crystal  symmetry  method  enthalpy of formation [eV atom⁻¹]  measured
potassium thallium fluoride KTlF$_4$  I4$_1$/a, no. 88  r²SCAN  -2.36  -
potassium disulfate (K$_2$S$_2$O$_7$)  P1, no. 1  r²SCAN  -1.79  K2S2O7 (monoclinic, C2/c): formation enthalpy -1984.5 kJ/mol (298 K)
cadmium telluride CdTe$_2$  Pa$\bar{3}$, no. 205  r²SCAN  -0.31  -
potassium titanium fluoride K$_2$Ti$_3$F$_{10}$  I4/mmm, no. 139  r²SCAN+U  -3.44  -